First-principles data

optPBE-vdW gives LuScMn2Ru2Si4 (space group C222, no. 21) (remark: doubtful: it includes the strain energy of another functional's geometry) an enthalpy of formation of -0.65 eV atom⁻¹.
r2SCAN gives CdAlPd2 (space group Fm-3m) an average DOS within approximately ±0.4 eV of the Fermi level of 0.349 states/eV per atom.
PBEsol predicts that NiAs-type SnCu (space group P63/mmc) has an average DOS within approximately ±0.4 eV of the Fermi level of 0.324 states/eV per atom.
TPSS gives Hg2SnGeP4 (space group I-4) (remark: doubtful: it includes the strain energy of another functional's geometry) an enthalpy of formation of 0.06 eV atom⁻¹.
rVV10 gives MgZrCo2Ni2 (space group P-4m2, no. 115) ((2,2) superlattice) an enthalpy of formation of -0.32 eV atom⁻¹.
HSE06 predicts that ordered Cs0.5Rb0.5AgCdSe2 (space group P-4m2, no. 115) ((2,2) superlattice) has a CBM effective mass of 0.20 m_0.
PBEsol+DMFT gives CuPtCo2O4 (space group P2/c, no. 13) ((2,2) superlattice) a calculated band gap E_g of 0.00 eV.
PBEsol predicts that NiGe2 (space group Pnnm, no. 58) has an average DOS within approximately ±0.4 eV of the Fermi level of 0.386 states/eV per atom, a polycrystalline shear modulus in the Voigt-Reuss-Hill approximation of 58.17 GPa, a VRH Young's modulus of 150.8 GPa, a highest zone-center phonon frequency of the computed cell of 278.8 cm^-1, a Poisson's ratio (Voigt–Reuss–Hill average) of 0.296 and a longitudinal sound velocity v_l (polycrystalline) of 5.181 km/s.
MACE-MPA-0 (machine-learned potential) predicts that CaNiPdGeSi (space group Pma2, no. 28) ((2,2) superlattice) has an enthalpy of formation of -0.66 eV atom⁻¹.
LDA predicts that 1T-VTe2 (space group P-3m1) has a magnetic moment of 0.27 μ_B/atom.
PBEsol predicts that VZnAlGa (space group I-4m2) (1 + 1 superlattice) has an enthalpy of formation of -0.16 eV atom⁻¹.
PET-OMat-S (machine-learned potential) gives WIr2Pt2 (space group P4/m, no. 83) ((1,1) superlattice) a B_0 of 307 GPa.